Computed values

According to r2SCAN, tetragonal Ti3In2Al [P4/mmm, #123] has a dNN(Ti–Al) of 2.81 Å, an In–In nearest-neighbor distance of 2.93 Å and a Ti–Ti nearest-neighbor distance of 2.93 Å.